Simulation summary

r2SCAN+D3(BJ) run on Hf3Pd2Zn (space group P4mm) finished: formation energy = -0.51 eV per atom
DFT (LDA) run on AlBiIn2P2 (space group P-3m1) finished: electronic density of states near the Fermi level (within about 0.2 eV) = 0.362 states/eV per atom
DFT (LDA) run on O4TeZn (space group P2/c), pressurized to 12 GPa finished: computed E_g = 1.26 eV
optB88-vdW run on In3Pd2 (space group P-3m1), uniaxially strained by -2.4% along [0001] finished: electronic density of states near the Fermi level (within about 0.2 eV) = 0.327 states/eV per atom, E(ε) − E(0) = 4.058 meV atom⁻¹, uniaxial normal stress (compression negative) = -2.698 GPa
DFT-PBEsol run on Mg4O3Se (space group Pm-3m) finished: mean electronic dielectric constant ε_∞ = 4.199, static refractive index n(0) averaged over directions = 2.049, optical birefringence (extraordinary minus ordinary) = 0.000
DFT (r2SCAN) run on C2NbTi (space group R-3m) finished: a-axis length = 3.119 Å, unit-cell parameter c = 15.25 Å, density = 6.389 g cm⁻³, average nearest-neighbor distance = 2.196 Å
DFT-PBEsol run on BrCaO6Rh (space group P312) finished: volume = 12.3 Å³/atom
MACE-MPA-0 (machine-learned potential) run on NiScSn (space group F-43m) finished: Voigt–Reuss–Hill shear modulus = 33.14 GPa, aggregate Young's modulus Y (VRH) = 87.81 GPa, elastic stiffness coefficient c11 = 136.7 GPa, elastic stiffness coefficient c12 = 56.88 GPa, elastic stiffness coefficient c44 = 29.28 GPa, isotropic Poisson ratio (VRH) = 0.325
DFT (r2SCAN) run on Be3MgSeTe3 (space group R3m), -1.6% uniaxial strain along [0001] finished: E(ε) − E(0) = 2.205 meV atom⁻¹, uniaxial normal stress (compression negative) = -1.861 GPa
PET-MAD-S 1.6 (machine-learned potential) run on Nb6PtSn (space group Pm-3) finished: min. optical phonon freq. at Γ (imag. as negative) = 83.27 cm⁻¹
DFT (r2SCAN) run on GeMg2O6Sn (space group R3) finished: static k value = 10.3
vdW-DF3-opt1 run on 2H graphite (C), uniaxially strained by -1% along [1-100] finished: E(ε) − E(0) = 3.106 meV atom⁻¹, uniaxial normal stress (compression negative) = -10.64 GPa
SCAN+rVV10 run on Al3NP2 (space group P3m1) finished: effective mass of electrons = 0.21 mₑ
DFT-PBEsol run on YScSe2 (space group Cm) finished: electronic density of states near the Fermi level (within about 0.4 eV) = 0.447 states/eV per atom
DFT-PBEsol run on Ni3Rh2 (space group Immm) (remark: doubtful: two programs disagree under PBEsol) finished: net spin moment = 0.30 Bohr magnetons per atom
SOGGA run on AuPtRuV (space group Pmmm), +3% (100) biaxial strain, out-of-plane dimension fixed finished: net spin moment = 0.10 Bohr magnetons per atom